HSE06 on r2SCAN geometries gives an O atom (bonded to 4 In at 2.09 to 2.41 Å) in amorphous In-Ga oxide (In:Ga = 3:1) (defect-free, quenched sample 8) (remark: such values missed their lab check; a learned potential made the glass; the sign means little, as η is near 1) an electric quadrupole coupling constant C_Q of the O-17 nucleus of 3.18 MHz.
LAK on r2SCAN geometries predicts that an O atom (bonded to 3 Ga; to 4 Ga without the defect; 3.94 Å from the defect) at an O vacancy (charge +2; the missing O was bonded to 2 Ga and 1 Zn; nearest metals Ga at 1.9 Å, Ga at 2.2 Å, Zn at 2.5 Å, Ga at 3.4 Å and Ga at 3.5 Å) in amorphous Ga-Zn oxide (Ga:Zn = 2:1) (remark: such values missed their lab check; a learned potential made the glass) has an electric quadrupole coupling constant C_Q of the O-17 nucleus of 3.94 MHz.
DFT-r2SCAN gives an O atom (bonded to 3 Ga at 1.83 to 1.96 Å) in In-Ga-Zn oxide (amorphous, 1:4:1 metal atomic ratio) (defect-free, quenched sample 8) (remark: such values missed their lab check; a learned potential made the glass) an electric quadrupole coupling constant C_Q of the O-17 nucleus of 4.70 MHz and an electric-field-gradient (EFG) asymmetry η of 0.28.
HSE06 on r2SCAN geometries gives an O atom (bonded to 3 In at 2.08 to 2.14 Å) in In-Ga-Zn oxide (amorphous, 10:1:1 metal atomic ratio) (defect-free, quenched sample 6) (remark: such values missed their lab check; a learned potential made the glass; the sign means little, as η is near 1) an electric quadrupole coupling constant C_Q of the O-17 nucleus of -5.47 MHz.
LAK on r2SCAN geometries predicts that an O atom (bonded to 1 In, 1 Ga and 1 Zn; 3.90 Å from the defect) at interstitial H (charge -1; as H on metal; nearest metals Zn at 1.8 Å, Zn at 1.8 Å, Zn at 2.5 Å, Zn at 2.7 Å and In at 3.0 Å) in amorphous In-Ga-Zn oxide (In:Ga:Zn = 1:1:2) (remark: such values missed their lab check; a learned potential made the glass; usually not the lowest form at this charge) has an electric quadrupole coupling constant C_Q of the O-17 nucleus of 3.54 MHz.
LAK on r2SCAN geometries gives an O atom (bonded to 1 In and 2 Zn; 2.79 Å from the defect) at interstitial H (charge +1; as a hydroxyl; nearest metals Ga at 2.3 Å, Zn at 2.4 Å, Zn at 2.5 Å, Zn at 2.5 Å and Ga at 2.9 Å) in InGaZnO<sub>4</sub> (amorphous, low density, 5.53 g/cm³) (remark: such values missed their lab check; a learned potential made the glass) an electric quadrupole coupling constant C_Q of the O-17 nucleus of 3.31 MHz.
HSE06 on r2SCAN geometries gives an O atom (bonded to 1 In and 3 Zn; 3.88 Å from the defect) at an O vacancy (charge 0; the missing O was bonded to 3 In and 1 Zn; nearest metals In at 1.8 Å, In at 2.0 Å, Zn at 2.5 Å, In at 2.7 Å and In at 3.5 Å) in amorphous oxide of In and Zn in the atomic ratio 1:3 (remark: such values missed their lab check; a learned potential made the glass; it may ionize in a larger cell) an electric quadrupole coupling constant C_Q of the O-17 nucleus of 2.36 MHz.
LAK on r2SCAN geometries gives an O atom (bonded to 3 In; 3.09 Å from the defect) at an O vacancy (charge 0; the missing O was bonded to 3 In and 1 Ga; nearest metals Ga at 1.6 Å, In at 2.1 Å, In at 2.3 Å, In at 2.6 Å and In at 3.2 Å) in amorphous oxide of In and Ga in the atomic ratio 1:1 (remark: such values missed their lab check; a learned potential made the glass) an electric quadrupole coupling constant C_Q of the O-17 nucleus of 5.73 MHz.
HSE06 on r2SCAN geometries predicts that an O atom (bonded to 1 In and 3 Zn at 1.92 to 2.20 Å) in In-Ga-Zn oxide (amorphous, 2:1:3 metal atomic ratio) (defect-free, quenched sample 4) (remark: such values missed their lab check; a learned potential made the glass) has an electric quadrupole coupling constant C_Q of the O-17 nucleus of 1.80 MHz.
HSE06 on r2SCAN geometries gives an O atom (bonded to 1 In, 1 Ga and 2 Zn; 3.17 Å from the defect) at an O vacancy (charge 0; the missing O was bonded to 1 In and 3 Zn; nearest metals Zn at 1.5 Å, Zn at 1.6 Å, Zn at 1.6 Å, In at 2.4 Å and Zn at 3.6 Å) in In-Ga-Zn oxide (amorphous, 1:1:4 metal atomic ratio) (remark: such values missed their lab check; a learned potential made the glass) an electric quadrupole coupling constant C_Q of the O-17 nucleus of 3.91 MHz.
DFT-r2SCAN predicts that an O atom (bonded to 2 In and 2 Ga; 3.32 Å from the defect) at an O vacancy holding one H (charge -1; as H on metal; the missing O was bonded to 1 In and 2 Ga; nearest metals Ga at 1.6 Å, In at 1.7 Å, Ga at 2.2 Å, Ga at 3.3 Å and In at 3.4 Å) in amorphous oxide of In and Ga in the atomic ratio 1:5 (remark: such values missed their lab check; a learned potential made the glass; metals trap two of the electrons, and in HSE06 such forms are almost never as stable as charge +1; includes a lasting rearrangement of the glass) has an electric quadrupole coupling constant C_Q of the O-17 nucleus of 2.48 MHz and an electric-field-gradient (EFG) asymmetry η of 0.30.
HSE06 on r2SCAN geometries predicts that an O atom (of a hydroxyl; neighbours Zn at 2.09 Å (which has 4 O), In at 2.19 Å (5 O), In at 2.28 Å (5 O); H at 1.016 Å; 1.02 Å from the defect) at interstitial H (charge -1; as a hydroxyl; nearest metals Zn at 2.5 Å, In at 2.7 Å, In at 2.9 Å, In at 2.9 Å and In at 3.1 Å) in amorphous oxide of In and Zn in the atomic ratio 5:1 (remark: such values missed their lab check; a learned potential made the glass; it may ionize in a larger cell; metals trap two of the electrons, and in HSE06 such forms are almost never as stable as charge +1; includes a lasting rearrangement of the glass) has an electric quadrupole coupling constant C_Q of the O-17 nucleus of -4.07 MHz and an electric-field-gradient (EFG) asymmetry η of 0.37.